trigonal Br₇Sb₃Se [#156], Mössbauer signal from 121Sb nuclei
functional: r2SCAN+rVV10
Sb IS vs. InSb: -9.26 mm/s
Sb Mössbauer quadrupole coupling constant e²qQ: 5.32 mm/s
antimony electric field gradient (Vzz): -12.1 ×10²¹ V/m²
asymmetry parameter of the electric field gradient at Sb: 0.04

hexagonal GeHf₆Sb₂ [#189], Mössbauer signal from 121Sb nuclei
functional: r²SCAN
Sb IS vs. InSb: 2.61 mm/s
Sb Mössbauer quadrupole coupling constant e²qQ: -0.99 mm/s
antimony electric field gradient (Vzz): 2.25 ×10²¹ V/m²
asymmetry parameter of the electric field gradient at Sb: 0.00

tetragonal InPd₂SbTi₂ [#122], Mössbauer signal from 121Sb nuclei
functional: r²SCAN
Sb IS vs. InSb: 2.22 mm/s
Sb Mössbauer quadrupole coupling constant e²qQ: -0.65 mm/s
antimony electric field gradient (Vzz): 1.48 ×10²¹ V/m²
asymmetry parameter of the electric field gradient at Sb: 0.00

monoclinic AuI₄Sb [#15], Mössbauer signal from 121Sb nuclei
functional: r2SCAN+rVV10
Sb IS vs. InSb: -8.34 mm/s
Sb Mössbauer quadrupole coupling constant e²qQ: -0.67 mm/s
antimony electric field gradient (Vzz): 1.52 ×10²¹ V/m²
asymmetry parameter of the electric field gradient at Sb: 0.05

hexagonal CsK₃Sb₂Zn [#194], Mössbauer signal from 121Sb nuclei
functional: r2SCAN+rVV10
Sb IS vs. InSb: 0.82 mm/s
Sb Mössbauer quadrupole coupling constant e²qQ: -4.69 mm/s
antimony electric field gradient (Vzz): 10.7 ×10²¹ V/m²
asymmetry parameter of the electric field gradient at Sb: 0.00

Zr6CoSb2 [P-62m], 121Sb Mössbauer spectrum
functional: r²SCAN
Sb IS vs. InSb: 2.10 mm/s
Sb Mössbauer quadrupole coupling constant e²qQ: -0.25 mm/s
antimony electric field gradient (Vzz): 0.57 ×10²¹ V/m²
asymmetry parameter of the electric field gradient at Sb: 0.00

monoclinic MgRbSbSe₃ [#11], Mössbauer signal from 121Sb nuclei
functional: r2SCAN+rVV10
Sb IS vs. InSb: -7.28 mm/s
Sb Mössbauer quadrupole coupling constant e²qQ: 6.12 mm/s
antimony electric field gradient (Vzz): -14.0 ×10²¹ V/m²
asymmetry parameter of the electric field gradient at Sb: 0.03

triclinic Au₈Sb₂Sn [#2], Mössbauer signal from 121Sb nuclei
functional: r²SCAN
Sb IS vs. InSb: -2.60 mm/s
Sb Mössbauer quadrupole coupling constant e²qQ: 1.05 mm/s
antimony electric field gradient (Vzz): -2.39 ×10²¹ V/m²
asymmetry parameter of the electric field gradient at Sb: 0.51

Mg2Sb [P4/nmm], 121Sb Mössbauer spectrum
functional: r²SCAN
Sb IS vs. InSb: 0.38 mm/s
Sb Mössbauer quadrupole coupling constant e²qQ: 0.31 mm/s
antimony electric field gradient (Vzz): -0.71 ×10²¹ V/m²
asymmetry parameter of the electric field gradient at Sb: 0.00

orthorhombic CaSbSn [#63], Mössbauer signal from 121Sb nuclei
functional: r2SCAN+rVV10
Sb IS vs. InSb: -1.23 mm/s
Sb Mössbauer quadrupole coupling constant e²qQ: 15.60 mm/s
antimony electric field gradient (Vzz): -35.6 ×10²¹ V/m²
asymmetry parameter of the electric field gradient at Sb: 0.75

hexagonal AuHf₃Sb₂Zr₃ [#189], Mössbauer signal from 121Sb nuclei
functional: r²SCAN
Sb IS vs. InSb: 2.32 mm/s
Sb Mössbauer quadrupole coupling constant e²qQ: -0.64 mm/s
antimony electric field gradient (Vzz): 1.45 ×10²¹ V/m²
asymmetry parameter of the electric field gradient at Sb: 0.00

monoclinic CuOSbSe₂Sr [#11], Mössbauer signal from 121Sb nuclei
functional: r²SCAN
Sb IS vs. InSb: -5.19 mm/s
Sb Mössbauer quadrupole coupling constant e²qQ: 11.19 mm/s
antimony electric field gradient (Vzz): -25.5 ×10²¹ V/m²
asymmetry parameter of the electric field gradient at Sb: 0.17